Calculated properties

Compound & Symmetry & Functional & Result \\
\hline
Hg$_{2}$Sr$_{3}$P$_{4}$ & C2/m, #12 & r2SCAN+rVV10 & DOS at E$_{F}$ with SOC 0.05 per eV per atom \\
In$_{2}$IrMg$_{6}$ & P$\bar{6}$2m, #189 & DFT (r2SCAN) & DOS at E$_{F}$ with SOC 0.31 per eV per atom \\
NdNi2Sn2 & P4/nmm & DFT (r2SCAN) & DOS at E$_{F}$ with SOC 0.57 per eV per atom \\
Pt$_{2}$Ba$_{6}$Se & R3, #146 & DFT (r2SCAN) & DOS at E$_{F}$ with SOC 0.75 per eV per atom \\
Ba$_{7}$SbS$_{5}$ & Cmcm, #63 & r2SCAN+rVV10 & DOS at E$_{F}$ with SOC 0.19 per eV per atom \\
IrRh$_{4}$V$_{5}$ & P4/mmm, #123 & DFT (r2SCAN) & DOS at E$_{F}$ with SOC 0.97 per eV per atom; E$_{coh}$ with spin-orbit coupling 5.49 eV per atom \\
AuPd$_{9}$Fe$_{2}$ & P4/mmm, #123 & DFT (r2SCAN) & DOS at E$_{F}$ with SOC 0.66 per eV per atom \\
Pt$_{9}$PdSc$_{2}$ & P4/mmm, #123 & DFT (r2SCAN) & DOS at E$_{F}$ with SOC 0.95 per eV per atom \\
Pt$_{4}$Ir$_{2}$V$_{5}$ & Pbam, #55 & DFT (r2SCAN) & DOS at E$_{F}$ with SOC 0.68 per eV per atom; E$_{coh}$ with spin-orbit coupling 5.73 eV per atom \\
Sc$_{2}$Ac$_{2}$Si$_{2}$C & I4/mmm, #139 & DFT (r2SCAN) & DOS at E$_{F}$ with SOC 0.07 per eV per atom \\
HfCuSi & Pnma & DFT (r2SCAN) & DOS at E$_{F}$ with SOC 0.39 per eV per atom; E$_{coh}$ with spin-orbit coupling 5.49 eV per atom \\
Hf3Zr3FeGa2 & P-62m & DFT (r2SCAN) & DOS at E$_{F}$ with SOC 1.08 per eV per atom \\
AgSnSiSe4 & I-4 & r2SCAN+rVV10 & DOS at E$_{F}$ with SOC 0.47 per eV per atom \\
CuPtTa & P$\bar{6}$m2, #187 & DFT (r2SCAN) & DOS at E$_{F}$ with SOC 0.52 per eV per atom; E$_{coh}$ with spin-orbit coupling 5.93 eV per atom \\
Cu$_{4}$PdSb & F$\bar{4}$3m, #216 & DFT (r2SCAN) & DOS at E$_{F}$ with SOC 0.37 per eV per atom \\
Hf$_{3}$C$_{2}$S & P6$_{3}$/mmc, #194 & DFT (r2SCAN) & DOS at E$_{F}$ with SOC 0.15 per eV per atom; E$_{coh}$ with spin-orbit coupling 7.40 eV per atom \\
Zr$_{4}$AsTe$_{5}$ & C2/m, #12 & r2SCAN+rVV10 & DOS at E$_{F}$ with SOC 0.37 per eV per atom \\
Cr$_{6}$W$_{5}$Ti & Immm, #71 & DFT (r2SCAN) & DOS at E$_{F}$ with SOC 0.46 per eV per atom; E$_{coh}$ with spin-orbit coupling 5.18 eV per atom \\
OsOCl$_{4}$ & I4/m, #87 & r2SCAN+rVV10 & DOS at E$_{F}$ with SOC 0.16 per eV per atom; E$_{coh}$ with spin-orbit coupling 3.44 eV per atom \\
Al$_{4}$InAu$_{3}$Sr$_{2}$ & P$\bar{4}$m2, #115 & DFT (r2SCAN) & DOS at E$_{F}$ with SOC 0.42 per eV per atom \\
SnPt$_{8}$Sr$_{3}$ & R3m, #160 & DFT (r2SCAN) & DOS at E$_{F}$ with SOC 0.52 per eV per atom \\
SnIrMg & P4/nmm, #129 & DFT (r2SCAN) & DOS at E$_{F}$ with SOC 0.40 per eV per atom \\
CuPt$_{6}$Y$_{2}$B & R$\bar{3}$m, #166 & DFT (r2SCAN) & DOS at E$_{F}$ with SOC 0.39 per eV per atom; E$_{coh}$ with spin-orbit coupling 5.76 eV per atom \\
Sr2Pt4Zn3In & P-4m2 & DFT (r2SCAN) & DOS at E$_{F}$ with SOC 0.34 per eV per atom \\
Sn$_{3}$Pd$_{12}$Zr & P4/mmm, #123 & DFT (r2SCAN) & DOS at E$_{F}$ with SOC 0.24 per eV per atom \\
Pd$_{3}$Ta$_{4}$Te$_{16}$ & C2/m, #12 & r2SCAN+rVV10 & DOS at E$_{F}$ with SOC 0.39 per eV per atom \\
MoTaB$_{3}$ & Cmcm, #63 & DFT (r2SCAN) & DOS at E$_{F}$ with SOC 0.29 per eV per atom \\
TaFeGa & P-62m & DFT (r2SCAN) & DOS at E$_{F}$ with SOC 0.43 per eV per atom \\
SnCeTl$_{2}$Te$_{4}$ & P2/m, #10 & r2SCAN+rVV10 & DOS at E$_{F}$ with SOC 0.91 per eV per atom \\
Fe$_{9}$Mo$_{2}$Hf & R$\bar{3}$m, #166 & DFT (r2SCAN) & DOS at E$_{F}$ with SOC 0.55 per eV per atom \\
Al$_{2}$Au$_{9}$Ca & I4$_{1}$/amd, #141 & DFT (r2SCAN) & DOS at E$_{F}$ with SOC 0.33 per eV per atom \\
La2YSn2 & P4/mbm & DFT (r2SCAN) & DOS at E$_{F}$ with SOC 0.62 per eV per atom \\